When an extra Ru atom in amorphous HfAl2O5 (charge +4, mean over cells' lowest sites) is calculated with r2SCAN (remark: this method missed its lab check; a learned potential made the glass), the shortest Ru–X distance (X = any atom) is 1.81 Å. When LaNi2Sn2 (space group P4/nmm, tetragonal) (r2SCAN-relaxed structure) is calculated with r2SCAN, the vF (Fermi-surface average) is 5.04 ×10⁵ m/s. We ran ωB97X-D3(BJ) on the first-order saddle point along the gas-phase oxidative-addition pathway from RhCl(PF3)2 + NH3 to RhH(NH2)Cl(PF3)2 (on the singlet surface) and found that its magnitude of the imaginary vibrational frequency is 878 1/cm and its Hirshfeld charge of the first reactant fragment is 0.08 e. We ran rev-vdW-DF2//r2SCAN+rVV10 on the reaction SiH3Cl → SiH3* + Cl* (opening one of the surface's Si-O bonds) on SiO2 (amorphous, dried, strained exposed Si, 1.4 free OH/nm²) (in-plane cell area 1.45 nm²) (remark: not checked against measurements; one patch of a glass that a learned potential made; the slab has a lower form) and found that its ΔEr for forming the adsorbed products from the non-interacting reactants is -1.25 eV. When gaseous WO2S⁻ (doublet, anion of: dioxosulfidotungsten) is calculated with ωB97X-D3(BJ), the harmonic frequency 1 of 6 (lowest to highest) is 67 1/cm, the harmonic frequency 2 of 6 (lowest to highest) is 203 1/cm, the harmonic frequency 3 of 6 (lowest to highest) is 304 1/cm, the harmonic frequency 4 of 6 (lowest to highest) is 517 1/cm, the harmonic frequency 5 of 6 (lowest to highest) is 938 1/cm and the harmonic frequency 6 of 6 (lowest to highest) is 988 1/cm. We ran B3LYP-D4/C-PCM on the first intermediate in the aqueous cleavage of the Si-O bond of Si(CH3)(OH)2-OSiH3 (a cluster model of a low-k organosilicate) by H2F3⁻ (3 further explicit waters, etchant at 1 mol/L, associative path; at this point: adduct) and found that its length of the Si–O bond to the leaving group is 1.665 Å, its silicon–fluorine distance in the new bond is 1.730 Å and its bond angle between the newly attached and departing groups is 92 °. When AlN (wurtzite), O content 6.25% of anion sites, compensating cation vacancies 2.08% of cation sites (epitaxial (0001) film, in-plane biaxial strain of +1%, Al47N45O3 supercell) is calculated with LDA (remark: not checked against measurements), the unit-cell dimension a is 3.120 Å and the unit-cell parameter c is 4.901 Å. We ran ωB97M-V/C-PCM//B3LYP-D4 with no outer waters on the aqueous equilibrium [Ti(OH)4(H2O)2] + C6H8O7 ⇌ [Ti(C6H5O7)(OH)(H2O)2] + 3 H2O (ligand, in any protonation state: citrate) (remark: not checked against measurements, and ωB97M-V/SMD's mean absolute error on binding constants is 8.1 log units) and found that its common logarithm of the reaction equilibrium constant at 25 °C is 12.5. We ran harmonic transition-state theory on RPBE//rev-vdW-DF2 on the reaction CH3O* → CH3* + O* on Ru(10-11) and found that its log10 of the forward rate coefficient in s⁻¹ at 200 °C is -0.2, its log10 of the forward rate coefficient in s⁻¹ at 300 °C is 2.2, its log10 of the forward rate coefficient in s⁻¹ at 400 °C is 3.8 and its common logarithm of the rate constant of the back reaction in s⁻¹ per site, at 300 °C and unit coverages is -5.7. When the reaction BH3* + Cl* → BH2* + HCl* on the Ir(111) surface is calculated with RPBE//rev-vdW-DF2 (remark: not checked against measurements), the reaction energy relative to isolated adsorbed species, without coadsorbate interactions is 0.98 eV. We ran r2SCAN+rVV10 on Me2NH/Mo(110) (clean surface) (0.89 intact molecules per nm²) (remark: this method missed its lab check) and found that its adsorption energy, negative when adsorption is favourable is -1.45 eV. When gaseous Ru(C2H4)(CO)4 (name: tetracarbonyl(ethylene)ruthenium) is calculated with r2SCAN-D4//ωB97X-D3(BJ) (remark: not checked against measurements), the vertical ionization potential is 8.44 eV, the adiabatic ionization energy is 7.65 eV, the adiabatic electron affinity (AEA) is 0.85 eV and the vertical detachment energy of the anion is 1.92 eV. We ran r2SCAN on an O atom (bonded to 1 In, 1 Ga and 1 Zn; 2.81 Å from the defect) at interstitial H (charge -1; as H on metal; nearest metals In at 1.9 Å, In at 2.0 Å, Ga at 3.2 Å, Ga at 3.3 Å and Ga at 3.4 Å) in InGaZnO4 in the amorphous phase (remark: such values missed their lab check; a learned potential made the glass; usually not the lowest form at this charge; includes a lasting rearrangement of the glass) and found that its ¹⁷O QCC (C_Q) is 4.84 MHz and its electric-field-gradient (EFG) asymmetry η is 0.19. When an aluminum self-interstitial (Al_i) in Zr4Al3 (space group P6/mmm, hexagonal) is calculated with PBEsol (remark: not checked against measurements), the effective defect formation energy in the stoichiometric compound at 300 °C is 4.08 eV. When a Ge2Si≡Si• center near the interface of HfO2/SiO2 with Si0.75Ge0.25(001) coherently strained to Si (0.6 Å into the Si0.75Ge0.25 from interface 4, the lower (001) face of Si0.75Ge0.25 against SiO2, total charge 0, reaction: Si• + HF → Si-F + H) is calculated with r2SCAN (remark: one path at one site in one model; a route with other bond changes is lower; the released atom ends up bonded, not free; not checked against measurements), the energy of the transition state with respect to the neutral dangling bond plus free HF is 1.38 eV. We ran DD-r2SCAN on lanthanum replacing calcium (La_Ca) in CaF2 (calcium fluoride) (space group Fm-3m, cubic) (lowest-energy structure taken separately for each charge) (remark: not checked against measurements) and found that its V_rel (q = 0) is 13.0 Å³. When the gas-phase dissociation HfCl(NMe2)3 → HfCl(NMe2)2 + NMe2 is calculated with B2GP-PLYP-D3(BJ)//ωB97X-D3(BJ) (remark: not checked against measurements), the bond dissociation energy D_0 is 4.30 eV. When the reaction Ge-H* + BCl3 → Ge-BCl2* + HCl (ligand exchange on a hydrogen-ended surface) on Ge(100)-(2×1), with one H on each dimer atom (1.28 nm² cell) is calculated with r2SCAN+rVV10 (remark: not checked against measurements), the adsorption energy before reaction, E(adsorbed) − E(separated) is -0.29 eV, the energy of reaction between isolated reactants and isolated products is 0.51 eV, the energy of the adsorbed products relative to the separated reactants, before desorption is 0.30 eV and the energy required to desorb the gaseous product is 0.21 eV. We ran HSE06 + Boltzmann transport with a constant mean free path on BaPdAs (space group P-6m2, hexagonal) (r2SCAN-relaxed structure) (remark: the same calculation in r2SCAN missed its lab check; without dispersion, so weakly bound layers or chains may lie too far apart; so anisotropic that a polycrystal's value can lie far from the mean) and found that its weak-field ordinary Hall coefficient at 295 K with the magnetic field along the a axis is 10.7 ×10⁻¹⁰ m³/C, its ordinary Hall coefficient R0 in the low-field limit (T = 295 K, H ∥ c, negative for electrons) is 5.25 ×10⁻¹⁰ m³/C and its ordinary Hall effect (OHE) coefficient averaged over orientations at 295 K (weak field, negative for electrons) is 8.89 ×10⁻¹⁰ m³/C. When a Ga atom (bonded to 5 O; 3.54 Å from the defect) at interstitial H (charge +1; as a hydroxyl; nearest metals Ga at 2.5 Å, Ga at 2.6 Å, Ga at 2.9 Å, Ga at 3.0 Å and Ga at 3.3 Å) in Ga2O3 in the amorphous phase is calculated with r2SCAN (remark: such values missed their lab check; a learned potential made the glass; the sign means little, as η is near 1), the ⁷¹Ga NMR quadrupolar coupling parameter C_Q is -17.7 MHz and the electric-field-gradient (EFG) asymmetry η is 0.96. When Hf0.5Zr0.5O2:Sc (Pca2₁, 6.25% cation-site substitution, 1.56% of O sites vacant for charge balance) ((001) film, +3% biaxial strain, one Hf15Zr15Sc2O63 SQS) is calculated with r2SCAN (remark: not checked against measurements), the ⟨ε^S⟩, static relative permittivity is 27.8, the static dielectric constant normal to the film at fixed strain is 29.1, the ε∞ (mean) is 4.79, the εa at fixed strain (static, long axis) is 21.5, the ε22^S (static) is 32.8 and the static k value along the polar c axis at fixed strain is 29.1. We ran rev-vdW-DF2 on the reaction CH2OH* → CH2* + OH* on Hf/N-terminated HfN(100) (remark: this method missed its lab check; the program warned about an electronic state) and found that its Ea from the adsorbed reactant is 0.49 eV. When interstitial O in diamond cubic Si (space group Fd-3m) (with the pure elements as reservoirs) is calculated with HSE06 (remark: a lower state may be missing; not checked against measurements), the ΔHf (EF = E_VBM + Eg/2) is -2.47 eV, the thermodynamically stable charge state at EF = E_VBM + Eg/2 is 0.00 e and the formation energy in the 0 charge state with the Fermi level at the valence band maximum is -2.47 eV. We ran RPBE on the self-adatom on the (100) surface of face-centered cubic aluminum (bulk-terminated surface) (remark: the same calculation in r2SCAN missed its lab check) and found that its migration energy is 0.22 eV and its activation energy of diffusion, formation plus migration is 0.60 eV.